DFT results

| compound | case | theory | remark | quadrupole coupling C_Q of ⁶⁷Zn [MHz] |
|---|---|---|---|---|
| a-InGaZnO$_{4}$ (low density, 4.75 g/cc) | Zn atom (bonded to 4 O; 2.61 Å from the defect) at interstitial H (charge -1; as a hydroxyl; nearest metals Zn at 2.6 Å, Zn at 2.6 Å, In at 2.7 Å, Ga at 2.8 Å and Ga at 3.1 Å) | LAK on r2SCAN geometries | such values missed their lab check; a learned potential made the glass; metals trap two of the electrons, and in HSE06 such forms are almost never as stable as charge +1 | 30.1 |